Calculated properties

Within GLLB-SC, B1 MgO is found to have an electron effective mass of 0.41 m₀.
As measured, ZnS (cubic, F-43m) at ambient pressure has an electron mass of 0.34 m_e. zinc-blende ZnS in F-43m (at 5 GPa) was studied in revPBE+D3(BJ), where its electron effective mass equals 0.19 m₀.
Ga1 N2 Y1 in P3m1 (under biaxial strain of -2.25% in the (11-20) plane, other dimensions fixed) was studied in DFT (PBEsol), where its electron effective mass equals 0.15 m₀.
When BP (F-43m) is measured, the electron mass is 0.67 m_e (zincblende, 300 K). zinc-blende BP was studied in PBEsol+D3(BJ), where its electron effective mass equals 0.31 m₀.